Simulation summary

compound; symmetry; system; method; remark; surface energy σ [J m⁻²]
Ag5ScY4 (101) surface; No. 123; slab thickness = 10.3 Å; PET-OMAD-S (machine-learned potential); -; 1.29
SnCuAg (110) surface; No. 216; slab thickness = 4.3 Å; DFT-PBEsol; -; 0.97
NiPdCo6 (11-20) surface; No. 156; slab thickness = 6.3 Å; DFT (r2SCAN); -; 2.18
ZnMgLi2N2 (11-20) surface; No. 160; slab thickness = 6.9 Å; SCAN+rVV10; doubtful: it includes the strain energy of another functional's geometry; 1.38
ordered Ta0.125Nb0.875 (100) surface; No. 139; slab thickness = 9.2 Å; r2SCAN+SOC; doubtful: it includes the strain energy of another functional's geometry; 2.26
Ca6PdAu5; Cmmm; (010) surface, 22.6 Å film; SevenNet-0 (machine-learned potential); -; 0.41
V7W2Mo2; C2/m; (001) surface, 5.7 Å film; hybrid DFT (HSE06); doubtful: it includes the strain energy of another functional's geometry; 3.20
Ga2NbZr3C2 (11-20) surface; No. 156; slab thickness = 4.9 Å; r2SCAN+D3(BJ)+SOC; doubtful: it includes the strain energy of another functional's geometry; 2.40
NiPdCo4 (010) surface; No. 38; slab thickness = 6.4 Å; DFT-PBEsol; -; 2.58
ordered Cd0.5Zn0.5S (110) surface; No. 31; slab thickness = 10.2 Å; DFT (r2SCAN); -; 0.41
AuCu3-type UPb3; Pm-3m; (111) surface, 10.9 Å film; optPBE-vdW; "not the ground state; doubtful: the cell isn't fully relaxed"; 0.65
IrTa (110) surface; No. 123; slab thickness = 4.0 Å; DFT (LDA); -; 3.64